DFT results

At the LAK level, hexagonal Ag1 Ni2 Sn1 (space group P63/mmc) shows a mean atomic volume of 16.3 A^3/atom.